Simulation summary

At the HSEsol level, C8H2Br4O4 in C2/m shows a calculated direct gap E_g,dir of 4.306 eV.
According to DFT (PBEsol), GaAlAs2 in Cm has a calculated direct gap E_g,dir of 0.943 eV.